DFT results

Re/amorphous ZrO₂ stack by r²SCAN with HSE06 band edges (remark: a learned potential made the glass; doubtful) -> p-type Schottky barrier 3.61 eV